Calculated properties

antipolar orthorhombic (Pbca) Hf0.5Zr0.5O2 co-doped with 6.25 cat.% Sc and 6.25 cat.% Ta, unstressed, disorder represented by a single Hf14Zr14Sc2Ta2O64 quasirandom cell / DFT (LDA) (remark: not checked against measurements) / calculated E_gap (counting any defect levels): 3.7 eV